titanium dioxide-B, (100) face, thickness t = 17.5 Å by BLYP → conduction band minimum below the vacuum level 4.31 eV; vs experiment: TiO2 (rutile, P42/mnm): electron affinity = 3.9 eV (approximate)
InMo₆As in Pm3̄, neutral interstitial O (Oᵢ), 32-atom supercell, referenced to the pure elements by LDA (remark: doubtful: it includes the strain energy of another functional's geometry) → ΔEf 0.31 eV
SnSi₂Ge₃ in P3m1, (112̄0) face, hydrogen-terminated film, 4.1 Å thick by r2SCAN → γ (relative to bulk and molecular H₂) 0.219 J/m²
AlBNSb in R3m, neutral vacancy on the Sb sublattice (V_Sb), 28-atom supercell, referenced to the pure elements by SevenNet-l3i5 (machine-learned potential) → ΔEf -0.23 eV
Al₅Mo in P1̄, Ge-on-Al substitution (Ge_Al) (next to 9 Al and 3 Mo), 1/30 substitution by PBE → substitutional energy 0.82 eV
NaCl-type lanthanum monoselenide, neutral native La interstitial (Laᵢ), 32-site supercell, μ_La at the La-rich limit by PET-MAD-S 1.6 (machine-learned potential) → ΔEf 5.40 eV
Ga₂AlRh₃Th₃ in Amm2 by PET-MAD-S 1.6 (machine-learned potential) → G_Hill 39.02 GPa, Young's modulus E in the Hill approximation 104.8 GPa, highest Γ-point phonon frequency of the simulation cell 286.6 cm⁻¹, ThRhAl–ThRhGa mixing energy (P6̄2m endmembers as reference) -3.391 meV/atom, Poisson's ratio (Hill) 0.343, longitudinal wave velocity of the polycrystalline aggregate 3.928 km/s
GeSi2N4 in Pm by r2SCAN → calculated largest energy gap near the Fermi level 4.207 eV, calculated energy gap between occupied and unoccupied states 4.207 eV
AlTa in P6̄m2, (112̄0) face, thickness t = 4.4 Å by WC → density of electronic states g(E) within roughly 0.2 eV on either side of the Fermi level 0.724 states/eV per atom
Ge₃SiO₈ in Immm, neutral vacancy on the Ge sublattice (V_Ge) (site 2 of 2), 36-atom supercell, referenced to the pure elements by WC (remark: doubtful: it includes the strain energy of another functional's geometry) → ΔEf 10.79 eV
BaHfN2 in R3m, (11-20) surface, 9.1 Å film by r²SCAN+rVV10 → VBM depth below vacuum 2.97 eV
FeB (iron monoboride) in Cmcm by PBEsol (remark: doubtful: it includes the strain energy of another functional's geometry) → ΔHf -0.43 eV per atom; vs experiment: FeB (Pnma): formation enthalpy = -17 kcal/mol (298 K)
AlN (aluminum nitride) by r2SCAN → cell length a 3.105 Å, c-axis lattice parameter 4.975 Å; vs experiment: a = 3.112, c = 4.981 Å (wurtzite)
InPN₂ in P3m1 by PBE+D3(BJ) → cell volume per atom 13.9 Å³ per atom
Hf₂ZrBa₃O₉ in P4/mmm, neutral vacancy on the Ba sublattice (V_Ba) (site 1 of 2), 30-atom supercell, referenced to the pure elements by r2SCAN (remark: doubtful: it includes the strain energy of another functional's geometry) → ΔEf 9.73 eV
orthorhombic MgSiN2 in Pna21, (010) surface, 6.5 Å film by PBE0@PBE → VBM depth below vacuum 6.71 eV
MgSiO₃ (magnesium metasilicate) in C2/m, (001) face, thickness t = 16.5 Å by LDA → VBM depth below vacuum 6.28 eV
AlGa₃As₄ in R3m by r2SCAN → calculated electronic band gap 1.19 eV; vs experiment: Ga0.75Al0.25As (alloy, F-43m): band gap = 1.81 eV (film, 300 K, direct, reflectivity)
Ba₄TeSe₃ in Pm3̄m by PBEsol → relative permittivity εr (electronic contribution, averaged over directions) 5.718, directionally averaged long-wavelength refractive index 2.391, refractive index difference ne − no 0.000
epsilon-Ti2N in P42/mnm, (100) surface, 12.4 Å film by optB86b-vdW → E_vac − EF 3.49 eV
SnVS₄, sheet by PBE → E_vac − EF 5.93 eV
SrCaTe2 in P4/mmm, (110) surface, 19.4 Å film by PBEsol → surface energy 0.33 J/m²
NbTaSe₂Te₂ in P6̄m2, vanadium-on-Nb substitution, 1/4 substitution by PBE+D3(BJ) → substitutional energy 0.68 eV
Ga₅Mo₂ in P4/mbm, (100) face, thickness t = 4.6 Å by LDA → density of electronic states g(E) within roughly 0.2 eV on either side of the Fermi level 0.467 states/eV per atom